Task: estimate the HSEsol result for trigonal AsSbSr [P3m1, trigonal] (remark: doubtful).
Answer: mean Fermi velocity 5.674 10⁵ m/s

Task: estimate the r²SCAN result for ZrTiNbAu [P4mm] (remark: doubtful).
Answer: mean Fermi velocity 3.546 10⁵ m/s

Q: What does PBEsol give for Ni2PdIn [P4/mmm] (on the lattice of Ni2AuIn) (remark: doubtful)?
A: The mean Fermi velocity is 2.317 10⁵ m/s.

Task: estimate the optB86b-vdW result for cubic IrMoV2 [Fm-3m, cubic] (remark: doubtful).
Answer: mean Fermi velocity 2.952 10⁵ m/s